1. NbAs (niobium arsenide) in I4$_1$md, No. 109, freestanding 2.95 nm (001) film, 20-atomic-layer asymmetric slab, ordered F adsorption on the Nb-terminated top side at 8.3 × 10¹⁴ atoms/cm², 300 K, conduction along the low-conductance in-plane <100> axis: r2SCAN meta-GGA (remark: not checked against measurements; for the clean film: magnetic here, unlike the bulk, perhaps spuriously) ballistic conductance relative to the clean film along the same crystal direction 0.804